Compound & Space group & Case & Method & Remark & Result \\
\hline
interstitial Cr solute atom in hydrogen-containing amorphous silicon nitride (SiN:H, 20% H) & - & Fermi level at mid-gap & DD-PBE0 on r2SCAN geometries & not checked against measurements; the glass is a bond-switching model; no lower charge was tried; the guest binds to a flaw of the glass in some cells & lowest-energy charge state 0.00 e \\
GaN & P6_3mc & interstitial Be at the threading screw (c-type) dislocation, Burgers vector [0001], line along [0001], lowest core structure found, one defect per 10.4 Å of line & HSE06 on r2SCAN geometries & not checked against measurements & equilibrium charge state q at the dislocation core for EF = E_VBM + Eg/2 0.00 e; most stable charge state in the bulk with the Fermi level at mid-gap 2 e; charge transition level ε(+2/0) at the dislocation core, relative to the bulk VBM 1.49 eV \\
Mg_i in amorphous HfO2 & - & Fermi level at mid-gap & HSE06 on r2SCAN geometries & not checked against measurements; a learned potential made the glass & lowest-energy charge state 2 e \\
GaAs & F-43m & Si_Ga at the Ga core of the perfect 60° dislocation, Burgers vector 1/2⟨110⟩, line along ⟨110⟩, glide plane (111), core structure: glide set, with a 5/7 ring and a single period, one defect per 16.0 Å of line & HSE06 on r2SCAN geometries & not checked against measurements & equilibrium charge state q at the dislocation core for EF = E_VBM + Eg/2 -1 e; most stable charge state in the bulk with the Fermi level at mid-gap 1 e \\
Sn_i in amorphous Ta3N5 & - & Fermi level at mid-gap & DD-PBE0 on r2SCAN geometries & not checked against measurements; a learned potential made the glass & lowest-energy charge state 4 e \\
ZnSe & F-43m & Se vacancy at the perfect screw dislocation, Burgers vector 1/2⟨110⟩, line along ⟨110⟩, lowest core structure found, one defect per 16.0 Å of line & HSE06 on r2SCAN geometries & not checked against measurements & equilibrium charge state q at the dislocation core for EF = E_VBM + Eg/2 2 e; most stable charge state in the bulk with the Fermi level at mid-gap 2 e; charge transition level ε(+2/0) at the dislocation core, relative to the bulk VBM 1.34 eV; Fermi level above the bulk VBM at which the defect in the bulk changes between charge states +2 and 0 1.40 eV \\
interstitial Mg in a-C:H (36 at.% H) & - & Fermi level at mid-gap & HSE06 on r2SCAN geometries & not checked against measurements; the glass is a bond-switching model; no lower charge was tried & lowest-energy charge state 0.00 e \\
an extra Pd atom in amorphous InGaZnO4 & - & Fermi level at mid-gap & r2SCAN+rVV10 on r2SCAN geometries & not checked against measurements; a learned potential made the glass & lowest-energy charge state 2 e \\
Ge & Fd-3m & substitutional Ti on the Ge site at a perfect screw dislocation, Burgers vector 1/2⟨110⟩, line along ⟨110⟩, core structure: glide set, reconstructed with a double period, one defect per 16.1 Å of line & HSE06 on r2SCAN geometries & not checked against measurements; an electronic state is unsure & lowest-formation-energy charge state in the dislocation core, EF − EV = 48% of Eg -1 e; thermodynamically stable defect charge state in bulk, EF at 48% of the band gap above the VBM 0.00 e; Fermi level above the bulk VBM at which the defect in the bulk changes between charge states 0 and -1 0.38 eV \\
La_i in amorphous In2O3 & - & Fermi level at mid-gap & DD-PBE0 on r2SCAN geometries & not checked against measurements; a learned potential made the glass & lowest-energy charge state 3 e \\
excess Ni atom dissolved in P-doped SiO2 glass with P:Si of 1:8 & - & Fermi level at mid-gap & r2SCAN+rVV10 on r2SCAN geometries & not checked against measurements; the glass is a bond-switching model & lowest-energy charge state 1 e \\
Au_i in amorphous Si3N4 & - & Fermi level at mid-gap & PBEsol on r2SCAN geometries & not checked against measurements; a learned potential made the glass; no lower charge was tried; the guest binds to a flaw of the glass in some cells & lowest-energy charge state -1 e \\
extra Co atom in densified amorphous SiO2 & - & Fermi level at mid-gap & PBEsol on r2SCAN geometries & not checked against measurements; the glass is a bond-switching model & lowest-energy charge state 1 e \\
SiC & F-43m & substitutional P on the Si site at the C core of the Lomer edge dislocation, Burgers vector 1/2⟨110⟩, line along ⟨110⟩, glide plane (001), core structure: 5/7 ring, one defect per 12.3 Å of line & HSE06 on r2SCAN geometries & not checked against measurements; the crystal between the cell's cores is strongly sheared & equilibrium charge state q at the dislocation core for EF = E_VBM + Eg/2 1 e; most stable charge state in the bulk with the Fermi level at mid-gap 1 e \\
an extra Pt atom in amorphous Si3N4 & - & Fermi level at mid-gap & HSE06 on r2SCAN geometries & not checked against measurements; a learned potential made the glass; the guest binds to a flaw of the glass in some cells & lowest-energy charge state 0.00 e \\
Ru_i in amorphous TiSi2O6 & - & Fermi level at mid-gap & HSE06 on r2SCAN geometries & not checked against measurements; a learned potential made the glass; a higher charge may be more stable & lowest-energy charge state 2 e \\
Zn_i in amorphous Si2N2O & - & Fermi level at mid-gap & HSE06 on r2SCAN geometries & not checked against measurements; a learned potential made the glass; no lower charge was tried; the guest binds to a flaw of the glass in some cells & lowest-energy charge state 0.00 e \\
Au_i in amorphous HfO2 & - & Fermi level at mid-gap & PBEsol on r2SCAN geometries & not checked against measurements; a learned potential made the glass; this method may prefer other sites & lowest-energy charge state 1 e \\
ZnTe & F-43m & Cl_Te at the Te core of the 30° Shockley partial dislocation, Burgers vector 1/6⟨112⟩, line along ⟨110⟩, glide plane (111), lowest core structure found, one defect per 17.3 Å of line & HSE06 on r2SCAN geometries & not checked against measurements & equilibrium charge state q at the dislocation core for EF = E_VBM + Eg/2 1 e; most stable charge state in the bulk with the Fermi level at mid-gap 1 e; Fermi level above the bulk VBM at which the defect in the bulk changes between charge states +1 and -1 1.79 eV \\
Si & Fd-3m & selenium replacing silicon at the Shockley partial of 90° character, Burgers vector 1/6⟨112⟩, line along ⟨110⟩, glide plane (111), core structure: glide set, with the single-period reconstruction, one defect per 15.4 Å of line & HSE06 on r2SCAN geometries & not checked against measurements & equilibrium charge state q at the dislocation core for EF = E_VBM + Eg/2 0.00 e; most stable charge state in the bulk with the Fermi level at mid-gap 1 e; charge transition level ε(+1/0) at the dislocation core, relative to the bulk VBM 0.43 eV; Fermi level above the bulk VBM at which the defect in the bulk changes between charge states +2 and +1 0.56 eV; Fermi level above the bulk VBM at which the defect in the bulk changes between charge states +1 and 0 0.92 eV \\
germanium interstitial in amorphous SiOCN with 11% hydrogen & - & Fermi level at mid-gap & PBEsol on r2SCAN geometries & not checked against measurements; the glass is a bond-switching model; no lower charge was tried & lowest-energy charge state 0.00 e \\
extra Cd atom in porous organosilicate glass (SiCOH) with two methyl groups to three Si & - & Fermi level at mid-gap & DFT-r2SCAN & not checked against measurements; the glass is a bond-switching model; no lower charge was tried & lowest-energy charge state 0.00 e \\
yttrium interstitial in amorphous SiOCN with 11% hydrogen & - & Fermi level at mid-gap & PBEsol on r2SCAN geometries & not checked against measurements; the glass is a bond-switching model & lowest-energy charge state 1 e \\
excess Co atom dissolved in P-doped SiO2 glass with P:Si of 1:8 & - & Fermi level at mid-gap & DFT-r2SCAN & not checked against measurements; the glass is a bond-switching model & lowest-energy charge state 1 e \\